First-principles data

Compound  Space group  Theory  D_calc [g/cc]  avg. NN distance rNN [Å]  a-axis lattice constant [Å]  Mean interatomic distance between lead and its 8 nearest neighbouring atoms [Å]  Mean interatomic distance between tin and its 8 nearest neighbouring atoms [Å]
Sn3PbF8  Pm-3m  DFT-PBEsol  6.025  2.515  5.820  2.544  2.512